Simulation summary

compound  system  functional  remark  barrier out of a deeper well on the path [meV per 4-atom cell]
monolayer GeSe (SnS type)  at +4% strain along the zigzag axis with the other axis held, uniform polarization reversal at fixed lattice  LDA  not checked against measurements; rough  13